We ran r2SCAN, from the optical spectrum on LiHf2ZrN4 (P4/mmm) and found that its free-carrier plasma frequency ω<sub>p</sub> is 5.26 eV.
We ran r2SCAN, from the optical spectrum on Ti<sub>2</sub>O<sub>2</sub>N (No. 15) and found that its free-carrier plasma frequency ω<sub>p</sub> is 3.18 eV.
When In<sub>2</sub>Ga<sub>3</sub>O<sub>7</sub> (No. 194) is calculated with r2SCAN, from the optical spectrum, the free-carrier plasma frequency ω<sub>p</sub> is 3.02 eV.
We ran r2SCAN, from the optical spectrum on MnPtSb (No. 216) and found that its free-carrier plasma frequency ω<sub>p</sub> is 5.29 eV.